First-principles data

Formula; Symmetry; Method; Result
Mg4In7Sn; P-1; DFT-r2SCAN; "shortest Mg–In distance 3.15 Å; shortest Mg–Sn distance 3.23 Å"
Y₅CuIn₄ intermetallic; P4/mmm, No. 123; DFT-r2SCAN; "shortest Y–Cu distance 3.01 Å; shortest Y–In distance 3.27 Å"
La₂Cu₂In₃ intermetallic; C2/m, No. 12; DFT-r2SCAN; "shortest Cu–In distance 2.64 Å; shortest La–Cu distance 3.11 Å"
Y₈NiAg₂ intermetallic; Cm, No. 8; DFT-r2SCAN; "shortest Y–Ni distance 2.58 Å; shortest Y–Ag distance 2.95 Å"
Pd₂CuAu₃ intermetallic; Cmmm, No. 65; DFT-r2SCAN; "shortest Cu–Au distance 2.72 Å; shortest Pd–Au distance 2.75 Å"
MgMnFe₂C (magnesium manganese iron carbide); P4/mmm, No. 123; DFT-r2SCAN; "shortest Fe–C distance 1.94 Å; shortest Mn–C distance 2.03 Å; shortest Mg–Mn distance 2.74 Å"
Mg₂Au₂Zn intermetallic; P4/mbm, No. 127; DFT-r2SCAN; "shortest Au–Zn distance 2.70 Å; shortest Mg–Au distance 2.70 Å"
CH₃N₄NaO₂; P2₁/c, No. 14; r²SCAN+rVV10; "shortest O–H distance 0.97 Å; shortest N–H distance 1.04 Å; shortest C–O distance 1.26 Å; N–N nearest-neighbor distance 1.29 Å; shortest Na–O distance 2.34 Å"